First-principles data

Task: estimate the r²SCAN result for Pd₃Cu (space group P2/m, No. 10).
Answer: formation energy per atom -0.05 eV/atom